First-principles data

Calculations on an oxygen interstitial neighboring a silicon atom occupying a hafnium lattice site in hafnium oxide (space group Pca2₁) (charge +1, spin 1/2, about C1 symmetry, nucleus: O with 3 Hf at 1.99 to 2.07 Å, 2.38 Å from the atom with the most spin) with PBEsol on HSE06 geometries (remark: the electron may be partly the host's own) yield an isotropic ¹⁷O hyperfine constant A_iso of -7.31 MHz, a ¹⁷O anisotropic hfi parameter (A∥ − a)/2 of -9.34 MHz, a ¹⁷O nuclear quadrupole coupling e²Qq/h of -1.29 MHz and a spin-up minus spin-down electron count in the atom's Voronoi cell of 0.058 electrons.